DFT results

crystal	space group	system	theory	remark	result
pristine NiAl(110)	-	ordered monolayer of the phosphonic acid C12H27O3P (R-PO(OH)2 → RPO3H* + ½ H2, R = dodecyl), 3.46 molecules per nm², 2 per cell	BEEF-vdW on rev-vdW-DF2 geometries	this kind of calculation missed its lab check; such changes were mostly too negative	ΔΦ -1.63 eV
otherwise H-passivated Ge(001)-2×1 surface	-	reaction SiHCl3(g) → SiHCl2* + Cl* (dissociative adsorption; SiHCl2 goes to the Ge atom and Cl to the Sn atom) at neighbouring atoms of two dimers in one row (bare Ge and bare Sn), 2.56 nm² cell	HSE06-D3(BJ)//r2SCAN+rVV10 with a ωB97M-V cluster correction	not checked against measurements	binding energy before reaction (negative if bound) -0.66 eV; reaction energy from separated reactants to product -1.84 eV
cubic TiC	Fm-3m	Be diffusion via vacancies, on Ti's site, paired with a vacancy of Ti	optB86b-vdW on r2SCAN geometries	not checked against measurements	solute–vacancy binding enthalpy at 0 K (positive when the pair is bound) 1.38 eV
amorphous In-Ga-Zn oxide (In:Ga:Zn = 2:1:2)	-	In atom (bonded to 5 O; 2.42 Å from the defect) at an O vacancy with one H 3.5 Å away (charge -1; as H on metal; the missing O was bonded to 1 In, 1 Ga and 1 Zn; the metals nearest to the vacant site are Zn at 1.7 Å, In at 1.9 Å, In at 2.4 Å, Zn at 3.3 Å and In at 3.4 Å)	r²SCAN	not checked against measurements; a learned potential made the glass; it may ionize in a larger cell; metals trap two of the electrons, and in HSE06 such forms are almost never as stable as charge +1; without the cell's charged background, about 0.2 eV higher per unit of positive charge; with the core hole its sign may differ	initial-state contribution to the In 1s binding energy shift from the average over In atoms in the defect-free film -0.34 eV; initial-state ΔBE(In 1s) vs. the same atom without the defect -0.14 eV
a-In-Ga-O (cation ratio In:Ga = 1:2)	-	O atom (bonded to 1 In and 2 Ga at 1.79 to 2.08 Å), defect-free, quenched sample 7	LAK on r2SCAN geometries	such values missed their lab check; a learned potential made the glass	C_Q(¹⁷O) 5.00 MHz
MgZnO2 (Pmc21) with Nb on 12.5% of the Zn sites (2.6×10²¹ cm⁻³)	-	ordered alloy, periodic array of neutral dopants, at the undoped r2SCAN lattice, site symmetry m, no spin-orbit coupling	r²SCAN	not checked against measurements; the host is distorted throughout the cell; another form is close in energy, and other methods may prefer it	total spin moment per impurity 1 μB; magnetisation projected onto the Nb atom 0.78 μB; magnetic moment on the ligands of Nb 0.03 μB
As_Ga near the Al2O3/In0.5Ga0.5As(110) interface	-	9.1 Å into the In0.5Ga0.5As from interface 2, the lower (110) face of In0.5Ga0.5As against Al2O3, at a site bonded to 4 As	HSE06	one site in one model; one charge is only metastable; this method missed its lab check	vertical trap level above EV of In0.5Ga0.5As, charge state +1 → 0 0.68 eV; relaxation energy after the vertical transition from charge +1 to 0 0.14 eV; vertical trap level above EV of In0.5Ga0.5As, charge state 0 → +1 0.39 eV; relaxation energy after the vertical transition from charge 0 to +1 0.14 eV; ΔQ between the relaxed geometries of charge states +1 and 0 2.5 amu^½ Å
a-In-Zn-O (cation ratio In:Zn = 1:1)	-	O atom (bonded to 2 In and 2 Zn at 2.04 to 2.22 Å), defect-free, quenched sample 5	LAK on r2SCAN geometries	such values missed their lab check; a learned potential made the glass	C_Q(¹⁷O) 1.69 MHz